DFT results

m-HfO2, complex formed by hafnium-site tin and the oxygen self-interstitial, q = +2 | r²SCAN (remark: such values missed their lab check, which had only other elements; the frozen core may make Hf's shifts 10 to 20% too large) | initial-state Hf 4f binding-energy shift from the perfect crystal (one atom 2.6 Å from the defect's centre) 0.74 eV | initial-state Hf 4f binding-energy shift from the perfect crystal (one atom 3.0 Å from the defect's centre) 0.47 eV